Calculations on a (1 0 0) slab of A15 triniobium aluminide (space group Pm-3n) with DFT-r2SCAN (remark: on the Nb2Al side of (100), O next to Nb, H to Al and Nb) yield an energy of H2O's fragments side by side in r2SCAN of -2.45 eV.
With DFT-r2SCAN, we obtain for a (1 0 0) slab of YZr (space group Pbcm) (remark: on (100), O next to Y, H to Y and Zr) an energy of H2O's fragments side by side in r2SCAN of -3.00 eV.
Calculations on a (2 0 1) slab of Na3SnSb3 (space group Cm) with DFT-r2SCAN (remark: on the NaSn side of (201), O next to Na and Sn, H to Sb) yield an energy of H2O's fragments side by side in r2SCAN of -0.40 eV.
With DFT-r2SCAN, we obtain for a (1 0 0) slab of ZrTi2N (space group Cmmm) (remark: on (100), next to Ti and Zr) an energy of H2O's fragments side by side in r2SCAN of -3.90 eV.
Calculations on a (0 0 1) slab of Ta2W5Mo5 (space group C2/m) with DFT-r2SCAN (remark: on the TaWMo side of (001), O next to Ta, H to Mo and W) yield an energy of H2O's fragments side by side in r2SCAN of -2.00 eV.
With DFT-r2SCAN, we obtain for the (101) surface of Ca2Au3Ga5 (space group Ibam) (remark: on (101), O next to Ca, H to Au and Ga) an energy of H2O's fragments side by side in r2SCAN of -0.14 eV.
Calculations on a (1 0 0) slab of Ca2In (space group Pnma) with DFT-r2SCAN (remark: on the first side of (100), O next to Ca, H to Ca and In) yield an energy of H2O's fragments side by side in r2SCAN of -2.39 eV.
Calculations on the (110) surface of Hf2NbIn (space group Cmcm) with DFT-r2SCAN (remark: on (110), O next to Hf, H to Hf and Nb) yield an energy of H2O's fragments side by side in r2SCAN of -2.80 eV.
Calculations on the (001) surface of Tb3Cu2Ge4 (space group C2/m) with DFT-r2SCAN (remark: on (001), O next to Tb, H to Ge) yield an energy of H2O's fragments side by side in r2SCAN of -1.59 eV.
With DFT-r2SCAN, we obtain for a (1 3 0) slab of Hf3MnN (space group Cmcm) (remark: on (130), O next to Hf, H to Hf and Mn) an energy of H2O's fragments side by side in r2SCAN of -3.40 eV.
Calculations on a (1 1 0) slab of Hf2Cu2Ga3 (space group I4/mmm) with DFT-r2SCAN (remark: on (110), next to Hf) yield an energy of H2O's fragments side by side in r2SCAN of -2.26 eV.
Calculations on the (112) surface of HfPd5Si (space group P4/mmm) with DFT-r2SCAN (remark: on (112), O next to Hf, H to Pd) yield an energy of H2O's fragments side by side in r2SCAN of -2.17 eV.